crystal	space group	functional	QP energy gap at the vertex-corrected QSGW level [eV]	minimum vertical gap Eg,dir at the vertex-corrected QSGW level [eV]	expt.
zircon-type O4SiZr	-	QSGW with the vertex	8.11	8.42	band gap 6.5 eV (body-centred tetragonal, approximate experimental value)
rhombohedral GaNOZn	No. 160	QSGW with the vertex	3.45	3.45	-